The reaction Si-H + HBr → Si-Br + H2 of one molecule with one Si-H bond in hydrogenated amorphous silicon carbon nitride (SiCN:H) with 39 at.% H (model composition Si36N22C28H54) (cleavage of one 1.5 Å bond chosen for a low-lying transition state, between an attacked Si bonded to 1 H, 2 N and 1 C and a leaving H bonded to 1 Si) was studied in rev-vdW-DF2 on r2SCAN+rVV10 geometries (remark: not checked against measurements; the glass is a bond-switching model), where its ΔE(free molecule + empty glass → pre-reaction complex) equals -0.54 eV.